DFT results

formula; case; functional; R(Si-Si) in the transition-state geometry, new bond [angstrom]; TS distance between the H and Si atoms that become bonded [angstrom]; TS bond length of the Si–H bond that is cleaved [angstrom]; lower bound on the magnitude of the imaginary frequency at the transition state [cm-1]
otherwise chlorine-terminated Si(001) 2x1 surface; reaction SiH3CH3(g) → SiH2CH3* + H* (dissociative adsorption) at the two atoms of one dimer (bare Si and bare Si), 2.36 nm² cell; r²SCAN+rVV10; 2.86; 1.56; 1.83; 200